Simulation summary

clean RuAl(110) surface, ordered monolayer of the phosphonic acid C4H11O3P (R-PO(OH)2 → RPO3H* + ½ H2, R = butyl), 3.19 molecules/nm², 2 per cell; r²SCAN+rVV10 on rev-vdW-DF2 geometries (remark: this kind of calculation missed its lab check; r2SCAN+rVV10's magnetism here may be an artefact; such changes were mostly too negative); overlayer-induced change in work function ΔW -1.39 eV
ZrSiO₄ (zirconium orthosilicate) (I4₁/amd, tetragonal), complex of H at an interstitial site and a F atom occupying an O lattice site, charge -1, spin 1/2, about C1 symmetry, nucleus: O with 1 Si at 1.61 Å and 2 Zr at 2.19 Å, 2.19 Å from the atom with the most spin, the lower in isotropic coupling's size of 2 such; r²SCAN on HSE06 geometries; site spin magnetisation (Voronoi-cell integration) 0.032 electrons
bare TiN(100), Hf atom (in C4H12HfN2; bonded to 2 N, and to N of the surface) of the adsorbed product of the step Hf(NMe2)3* → Hf(NMe2)2* + NMe2* (earlier: Hf(NMe2)4 dissociates at its bond to NMe2), coverage 0.86 per nm²; RPBE ΔSCF on r²SCAN+rVV10 geometries (remark: not checked against measurements; the program warned about the relaxation's electronic state; the product may have lower forms; less sure for a transition metal in a compound); ΔBE Hf 4f7/2 + φ (ref. Hf bonded to 4 N in gaseous Hf(NMe2)4, φ of the adsorbate-free surface) -2.64 eV
amorphous W39Si23N38; DFT-r2SCAN (remark: not checked against measurements; a learned potential made the glass); mean number of N neighbors of a Si atom (within 2.2 Å) 2.3